When the (11-20) surface of Pd2Te3 [R-3m] (slab thickness = 4.0 Å) is calculated with HSE, the work function is 5.2 eV.
We ran HSE on the (10-11) surface of Ir3Cu2 [R-3m] (4.6 Å film) (remark: doubtful: the cells may differ in a second way, such as a distortion that only some of them made, so their differences needn't come from the stated change) and found that its work function is 5.0 eV.
When the (11-20) surface of MgRh4Zr3 [R-3m] (slab thickness = 6.8 Å) is calculated with GGA-PBEsol, the work function is 4.1 eV.
When a thin (001)-oriented layer of Ga2Ge4La3 (around 8 Å in thickness, indices relative to the ordered structure's axes) is calculated with HSE, the work function is 4.0 eV.
We ran r²SCAN on the (001) surface of AlTa3 [Cmcm] (slab thickness = 4.7 Å) and found that its work function is 4.8 eV.
When the (100) surface of AuBaMg2Zn [I4mm] (slab thickness = 9.0 Å) is calculated with GGA-PBEsol, the work function is 3.2 eV.
When the (001) surface of Br4Cl2IrK2 [C2/m] (slab thickness = 5.8 Å) is calculated with r²SCAN, the work function is 6.0 eV.
When the (110) surface of Mg2NbPd3 [P4/mmm] (slab thickness = 10.3 Å) is calculated with SG4, the work function is 4.1 eV.
We ran r²SCAN+SOC on the (110) surface of CuRhSnTi [F-43m] (slab thickness = 6.6 Å) and found that its work function is 4.5 eV.
We ran HSE on a thin (010)-oriented layer of InRuZr (t_film ≈ 12 Å, surface ∥ parent {001}_tet, Zn replacing the outermost In) and found that its work function is 2.9 eV.
When the (11-20) surface of Co2Fe2NiPt [P-3m1] (slab thickness = 8.1 Å) is calculated with HSE, the work function is 4.7 eV.
We ran SCAN+rVV10 on the (100) surface of BiSb3Te6 [Imm2] (6.5 Å film) and found that its work function is 4.7 eV.
When the (110) surface of Pt2RuSc3 [P4/mmm] (slab thickness = 4.6 Å) is calculated with r²SCAN, the work function is 3.8 eV.
When a thin (100)-oriented layer of AuNb2 (thickness t ≈ 8 Å) is calculated with r²SCAN, the work function is 3.7 eV.
When the (110) surface of GeMn2Ta [Fm-3m] (slab thickness = 4.2 Å) is calculated with WC, the work function is 4.2 eV.
We ran HSE on the (110) surface of Ge4IrRh [I41/amd] (slab thickness = 4.2 Å) and found that its work function is 4.8 eV.